{"compound": "CsHSe", "space_group": "R3m", "system": "Te substituting for Se, 1 in 16", "method": "DFT-r2SCAN", "lattice constant a [Å]": 5.728, "lattice constant c [Å]": 10.96, "mean distance from the doped site to its nearest neighbour [Å]": 1.666, "change in volume per atom [%]": 1.122}
{"compound": "orthorhombic LaGaO3", "space_group": "Pnma, #62", "system": "In_Ga defect, 1 of 8 replaced", "method": "DFT-HSE06", "lattice constant a [Å]": 5.570, "lattice constant b [Å]": 7.847, "lattice constant c [Å]": 5.537, "mean distance from the doped site to its 6 nearest neighbours [Å]": 2.114, "change in volume per atom [%]": 2.613}